Computed values

HSE06 on r²SCAN geometries run on amorphous InGaZnO₄ quenched at 3 K/ps, H atom (neighbours Zn at 1.81 Å (which has 4 O), In at 1.89 Å (5 O); nearest O at 2.72 and 2.76 Å) at an O vacancy holding one H (charge +1; as H on metal; the missing O was bonded to 2 In, 1 Ga and 1 Zn; nearest metals In at 2.1 Å, Zn at 2.2 Å, Ga at 2.2 Å, In at 2.8 Å and Ga at 3.3 Å) (remark: such values missed their lab check, which had only other elements; a learned potential made the glass; includes a lasting rearrangement of the glass) finished: C_Q (e²qQ/h) of ²H = 0.056 MHz, ηQ = 0.21